DFT results

YAgIn [P-62m]
functional: PET-OMat-S (machine-learned potential)
atomic volume: 23.6 Å³ per atom

Al8Ga2V [P-1]
functional: r2SCAN+SOC
N(E) within ~0.4 eV of EF: 0.393 states/eV per atom

D022 InPd3, W-on-Pd substitution (site 2 of 2), site fraction 1/24
functional: r2SCAN+SOC
remark: doubtful: it includes the strain energy of another functional's geometry
substitution energy E_sub: 2.32 eV

Ir2RuNb [P4/mmm], Ag-on-Ir substitution, site fraction 1/16
functional: BEEF-vdW
N(E) within ~0.4 eV of EF: 0.703 states/eV per atom

TiErGe(1 0 0) slab [P4/nmm], t_film = 4.0 Å
functional: LDA
N(E) within ~0.2 eV of EF: 2.003 states/eV per atom
near-EF spin polarization: -29.38 %
max. atomic spin moment ms: 2.784 μB

Sc3ZnAl3Ge2 [P31m], Ga substituting for Ge, 1 in 6
functional: r²SCAN
N(E) within ~0.4 eV of EF: 0.448 states/eV per atom

KNbO3 [R-3], (11-20) surface, 10.9 Å film
functional: AM05
remark: doubtful: it includes the strain energy of another functional's geometry
γ_surf: 0.40 J m⁻²

Ir3CoLa2 [R-3m]
functional: PBEsol+SOC
N(E) within ~0.4 eV of EF: 1.034 states/eV per atom

GaAlBe2Si2N6 [P1]
functional: HSE06
calculated Eg: 6.14 eV

Sn4Al(0 0 1) slab [Ccce], t_film = 6.6 Å
functional: r²SCAN
N(E) within ~0.2 eV of EF: 0.540 states/eV per atom

V2Pt2S3Se5 [P1], Cr substituting for V (next to 3 S and 3 Se), 1 in 4
functional: BEEF-vdW
total magnetization of the cell: 4.999 μB
max. atomic spin moment ms: 2.769 μB

Au2RhBa5(0 1 0) slab [Pbam], t_film = 13.4 Å
functional: r2SCAN+SOC
remark: doubtful: it includes the strain energy of another functional's geometry
γ_surf: 0.26 J m⁻²